TlCl (F-43m) by DFT (r2SCAN) -> electron band mass 0.70 mₑ [experiment: TlCl (Pm-3m): electron mass = 0.56 m_e (polaron mass, low temperature, cyclotron resonance)]
CaAl2HfO6 (R32) by DFT (PBEsol) -> electron band mass 0.68 mₑ
CsRbH$_{2}$ (P4/mmm) by WC+SOC -> electron band mass 0.38 mₑ
Sr$_{2}$PbSnO$_{6}$ (C2/m) by DFT (PBE) -> electron band mass 0.43 mₑ